* silicon carbodiimide nitride (space group Aea2), point defect Li_C: r²SCAN (remark: this charge state isn't settled) nearest-neighbour Li–N distance, charge state +3 2.08 Å, off-centre displacement of the Li atom at charge +3 3.17 Å, nearest-neighbour Li–N distance, charge state +2 2.12 Å, off-centre displacement of the Li atom at charge +2 2.79 Å, nearest-neighbour Li–N distance, charge state +1 2.13 Å, off-centre displacement of the Li atom at charge +1 2.76 Å